Calculated properties

compound, functional, remark, bond dissociation energy at 0 K [eV]
gas-phase dissociation Mo(EtCp)(CO)(NO) → Mo(CO)(NO) + EtCp, PBE0-D3(BJ)//ωB97X-D3(BJ), not checked against measurements; the double hybrid and the other functionals disagree; a ground state's spin is unsure, 4.43
reaction TeHCl(g) → TeCl(g) + H(g), B2GP-PLYP-D3(BJ)//ωB97X-D3(BJ), not checked against measurements, 2.47
the gas-phase dissociation Ta(iPr)F4 → Ta(iPr)F3 + F, PBE0-D3(BJ)//ωB97X-D3(BJ), not checked against measurements, 5.93
gas-phase dissociation Ti(MeCp)Cl3 → Ti(MeCp)Cl2 + Cl, PBE0-D3(BJ)//ωB97X-D3(BJ), not checked against measurements, 3.59